Crystal; Case; Theory; Remark; Result
a free-standing (001) film of 2 cation layers cut from tetragonal (P42/nmc) ZrO2; indexed on a 3.6 × 3.6 × 5.2 Å cell, with 2 × (O replaced by 2 F) on each face per 26 Å² cell; one-shot HSE06 on r2SCAN+rVV10 orbitals and geometries; "not checked against measurements; the film left that phase as it relaxed, and what it became depends on the search; the k-mesh can miss a band edge"; "E_vac − E_VBM averaged over both surfaces 8.90 eV; electron affinity E_vac − E_C (avg. of both sides) 2.87 eV; calculated E_g (counting any surface states) 6.03 eV"
freestanding (101)-oriented monoclinic Hf0.5Zr0.5O2 (P21/c) thin film with a thickness of 12 cation layers; Hf and Zr ordered on alternating planes, unpassivated; r2SCAN+rVV10; "not checked against measurements; the k-mesh can miss a band edge"; "E_vac − E_VBM averaged over both surfaces 6.24 eV; electron affinity E_vac − E_C (avg. of both sides) 1.85 eV; calculated E_g (counting any surface states) 4.38 eV"
freestanding (111)-oriented monoclinic HfO2 (P21/c) thin film with a thickness of 5 cation layers; adsorbate density 1 H2O/49 Å² on each face; one-shot HSE06 on r2SCAN+rVV10 orbitals and geometries; "this method missed its lab check; sensitive to the arrangement of H; the k-mesh can miss a band edge"; bulk-referenced ionization potential (average of the two surfaces) 7.86 eV
substrate-free film of 6 cation layers cut parallel to (10-10) from a wurtzite-type AlN crystal (P63mc); 2×1 supercell, 2 H2O adsorbed on each surface per 31 Å² cell; one-shot HSE06 on r2SCAN+rVV10 orbitals and geometries; "not checked against measurements; sensitive to the arrangement of H; the k-mesh can miss a band edge"; "E_vac − E_VBM averaged over both surfaces 6.99 eV; electron affinity E_vac − E_C (avg. of both sides) 1.98 eV; calculated E_g (counting any surface states) 5.01 eV"